Calculated properties

Compound	System	Method	Remark	Result
amorphous HfO2 on amorphous InGaZnO4	interstitial O (charge -2; 5.8 Å into the amorphous HfO2 from the interface; nearest its centre are O at 0.0 Å, Hf at 2.0 Å and Hf at 2.0 Å) in a stack	PBEsol on HSE06 geometries	atoms' shifts narrowly missed their lab check; one small model of the interface; includes a wider rearrangement of the stack; atoms move off their sites	initial-state Hf 4f BE shift due to the defect for the atom with the lower of 2 distinct values 2.0 Å from its center -0.45 eV; initial-state ΔBE(Hf 4f) due to the defect (single atom, higher ΔBE of 2 site types 2.0 Å from defect center) -0.31 eV; defect-induced initial-state Hf 4f CLS of a single atom at 2.3 Å from the centre of the defect -0.27 eV; defect-induced O 1s BE shift without final-state effects (one atom 2.5 Å from the defect center, 3rd highest signed value of the 3 site types there) -0.43 eV; initial-state O 1s core-electron binding energy shift (ΔCEBE) induced by the defect on one atom lying 2.5 Å from its centre, the 2nd of 3 classes at that radius from highest to lowest value -0.33 eV; initial-state O 1s core-level shift (CLS) in binding energy due to the defect for a single atom at 2.5 Å from its centre (highest in value of 3 inequivalent sites there) 0.06 eV
amorphous HfO2 film on a monolayer of WSe2	O vacancy (charge 0; 1.5 Å into the amorphous HfO2 from the interface; nearest its centre are Hf at 1.9 Å, Hf at 2.0 Å and O at 2.1 Å) in a stack	PBEsol on HSE06+D3(BJ) geometries	atoms' shifts narrowly missed their lab check; one small model of the interface	defect-induced initial-state Hf 4f CLS of a single atom at 1.9 Å from the centre of the defect -0.13 eV; defect-induced initial-state Hf 4f CLS of a single atom at 2.0 Å from the centre of the defect 0.10 eV; defect-induced initial-state O 1s CLS of a single atom at 2.1 Å from the centre of the defect 0.81 eV; defect-induced initial-state Hf 4f CLS of a single atom at 2.1 Å from the centre of the defect -0.08 eV; defect-induced initial-state O 1s CLS of a single atom at 2.5 Å from the centre of the defect 0.07 eV; defect-induced initial-state O 1s CLS of a single atom at 2.6 Å from the centre of the defect 0.11 eV